RPBE on rescaled r2SCAN geometries gives the substitutional-interstitial Rh-H pair (Rh on the Cu site) in Cu in Fm3̄m (108-site supercell) (remark: not checked against measurements; only an order of magnitude, with no vibrational entropy) a log10 of the equilibrium pairing constant (the pairs' concentration over the product of the lone atoms', all per host atom, in dilute solution at 100 °C) of 4.2 and a log10 of the equilibrium pairing constant (the pairs' concentration over the product of the lone atoms', all per host atom, in dilute solution at 400 °C) of 2.7.

PBEsol on rescaled r2SCAN geometries predicts that the substitutional-interstitial Mg-O pair (Mg on the Mo site) in Mo in Im3̄m (108-site supercell) (remark: not checked against measurements; the interaction reaches far, so further shells and periodic images may matter; only an order of magnitude, with no vibrational entropy) has a log10 of the equilibrium pairing constant (the pairs' concentration over the product of the lone atoms', all per host atom, in dilute solution at 100 °C) of 16.3 and a log10 of the equilibrium pairing constant (the pairs' concentration over the product of the lone atoms', all per host atom, in dilute solution at 400 °C) of 9.2.

RPBE on rescaled r2SCAN geometries gives the substitutional-interstitial Si-H pair (Si on the Ru site) in Ru in P6₃/mmc (96-site supercell) (remark: not checked against measurements; only an order of magnitude, with no vibrational entropy) a log10 of the equilibrium pairing constant (the pairs' concentration over the product of the lone atoms', all per host atom, in dilute solution at 100 °C) of 1.5 and a log10 of the equilibrium pairing constant (the pairs' concentration over the product of the lone atoms', all per host atom, in dilute solution at 400 °C) of 1.4.

RPBE on rescaled r2SCAN geometries predicts that the Ru_Al–Ru_Al defect pair in Al in Fm3̄m (108-site supercell) (remark: not checked against measurements; the interaction reaches far, so further shells and periodic images may matter; may not be converged with the k-mesh; only an order of magnitude, with no vibrational entropy) has a log10 of the equilibrium pairing constant (the pairs' concentration over the product of the lone atoms', all per host atom, in dilute solution at 100 °C) of 2.2 and a log10 of the equilibrium pairing constant (the pairs' concentration over the product of the lone atoms', all per host atom, in dilute solution at 400 °C) of 1.8.